Sc$_2$CdSe$_4$ [I4$_1$/amd], Ti incorporated on the Sc sublattice (Ti$_{Sc}$), 1 out of 8
functional: Hartree-Fock
remark: doubtful
cell spin magnetic moment: 1 μ_B

Ni$_8$Cu [I4/mmm], (110) slab, 10.4 Å thick film
functional: PET-OMat-S (machine-learned potential)
surface energy per unit area: 2.5 J/m2

TaWS$_3$Se [Cm], two-dimensional structure, 1-layer
functional: rMS-RPBEl
remark: doubtful
electron work function: 5.7 eV

LaCo2Zn5, (010) film, about 7 Å thick (on the ordered crystal's own axes)
functional: HSE06
calculated energy gap: 0.0 eV

SnTiO$_3$ [P2$_1$/m], (010) slab, 7.5 Å thick film
functional: r2SCAN
VBM depth below vacuum: 6.1 eV

manganese metal (Mn) [P6$_3$/mmc], (0001) slab, 5.9 Å thick film
functional: WC
mean density of states in a window of roughly ±0.2 eV centred on E$_F$: 1.851 states/eV per atom

Mo5Cr4 [I4/mmm], neutral Mo vacancy (8-fold site), 27-atom cell
functional: OFR2
mean density of states in a window of roughly ±0.4 eV centred on E$_F$: 0.809 states/eV per atom

Fe$_4$GaGe$_3$ [R3]
functional: r2SCAN
mean density of states in a window of roughly ±0.4 eV centred on E$_F$: 0.562 states/eV per atom
spin polarization P close to the Fermi level: -37.29 %
maximum local spin moment: 2.228 μ_B

WPd$_4$ [I4/m], (001) slab, 9.6 Å thick film
functional: MS1
mean density of states in a window of roughly ±0.2 eV centred on E$_F$: 0.837 states/eV per atom

Pb$_8$S$_5$Se$_3$ [Pm], Cl incorporated on the S sublattice (Cl$_{S}$) (site 2 of 5), 1 out of 10
functional: LDA
ΔE$_{sub}$: -0.2 eV

WGeSi [I4mm], neutral W vacancy (V$_{W}$) (next to 5 Ge and 5 Si), 36-site supercell
functional: HSE06
mean density of states in a window of roughly ±0.4 eV centred on E$_F$: 0.156 states/eV per atom

CoCu$_2$Al$_3$ [P3m1]
functional: PBEsol
magnetization M: 0.1 μ_B/atom

MoCoGa [I4mm]
functional: PBEsol+DMFT
largest persistent d-electron local moment in the paramagnet: 0.312 μ_B
instantaneous d-shell moment (maximum over sites): 1.762 μ_B
quasiparticle mass enhancement: 1.510

Cu5Al2Si [I4/mmm], (100) surface, 9.4 Å film
functional: r²SCAN+D4
surface energy per unit area: 1.7 J/m2

MnAu$_9$Ag$_2$ [P4/mmm]
functional: r2SCAN
remark: not the ground state
lattice constant a: 4.127 Å
unit cell dimension c: 12.19 Å

MgCo6GaC2 [Fm-3m]
functional: N12
mean density of states in a window of roughly ±0.4 eV centred on E$_F$: 0.870 states/eV per atom
spin polarization P close to the Fermi level: -13.23 %
maximum local spin moment: 0.204 μ_B

hafnium germanate (HfGeO$_4$) [P2$_1$2$_1$2], (001) slab, 11.0 Å thick film
functional: sX-LDA
calculated energy gap: 3.2 eV

TiAl$_3$N$_4$ [I4/mmm], (100) slab, 6.2 Å thick film
functional: HSE06
remark: doubtful: it includes the strain energy of another functional's geometry
surface energy per unit area: 1.5 J/m2

Y$_3$Sc$_3$C$_2$ [C2]
functional: LDA
remark: doubtful: it includes the strain energy of another functional's geometry
heat of formation: -0.2 eV atom⁻¹

WTi$_3$O$_8$ [Pmm2], neutral F interstitial (F$_{i}$), 24-site supercell
functional: r2SCAN
mean density of states in a window of roughly ±0.4 eV centred on E$_F$: 0.250 states/eV per atom
spin polarization P close to the Fermi level: 38.95 %
cell spin magnetic moment: 2.767 μ_B
maximum local spin moment: 0.504 μ_B

Cd$_2$Pb$_2$PAs$_3$ [C2]
functional: WC
mean atomic volume: 29 Å^3/atom

MgCdSTe [Pmm2], neutral antisite S on the Te sublattice (S$_{Te}$), 32-atom supercell, elemental reference states
functional: r2SCAN
defect formation enthalpy ΔH$_f$: -0.9 eV

SrRh$_2$As$_2$ [P2$_1$/c]
functional: PBEsol
mean density of states in a window of roughly ±0.4 eV centred on E$_F$: 0.433 states/eV per atom
G$_{VRH}$: 37.72 GPa
modulus of elasticity (Hill average): 97.67 GPa
Poisson's ratio (Voigt–Reuss–Hill average): 0.295
polycrystalline longitudinal elastic wave velocity v$_l$: 4.140 km/s
isotropic aggregate V$_S$: 2.233 km/s

V$_4$W$_3$Mn [P4/mmm]
functional: r2SCAN
heat of formation: -0.1 eV atom⁻¹

Ti$_3$CoRu$_2$Si$_3$ [Amm2]
functional: PBEsol
mean atomic volume: 14 Å^3/atom

Mn$_2$ZnGa [Fm$\bar{3}$m]
functional: PET-OMat-S (machine-learned potential)
minimum optical phonon frequency ω$_{min}$ at the Γ point (imaginary modes negative): 182.8 1/cm

MnNi2Zn [Fm-3m]
functional: LDA
magnetization M: 1.0 μ_B/atom

CaGa$_2$AsPO$_7$ [R3]
functional: HSE06
formation energy referenced to the R32 phases of CaGa$_2$As$_2$O$_7$ and CaGa$_2$P$_2$O$_7$: 0.678 meV atom⁻¹

Mg$_2$Hg$_3$Te$_3$SSe [C222$_1$]
functional: HSE06
ρ: 6.107 g/cm^3
average nearest-neighbor distance ⟨d$_{NN}$⟩: 2.657 Å
lattice constant a: 6.308 Å
lattice parameter b: 31.23 Å
unit cell dimension c: 6.316 Å
average nearest-neighbor distance around S (CN = 4): 2.605 Å

FeAl6Si2 [P-62m], (10-10) surface, 5.8 Å film
functional: LDA
magnetization M: 0.0 μ_B/atom

In$_3$Ga$_5$P$_2$As$_6$ [P1], neutral P vacancy (V$_{P}$) (site 2 of 2), 32-site supercell
functional: r2SCAN
avg. 1NN radial relaxation around the defect (+ outward, − inward): -0.128 Å
maximum host-atom displacement Δr$_{max}$: 0.911 Å

Al$_7$GaN$_4$P$_4$ [P1]
functional: r2SCAN
electron effective mass m*: 0.42 m0